Simulation summary

Zn4PF5 (P2) / r2SCAN+rVV10 / mean atomic volume: 13.2 Å³/atom
(10-11)-oriented hexagonal In2BaGe6As2 surface (P6_3/mmc) / DFT-r2SCAN / γ_surf: 0.80 J m-2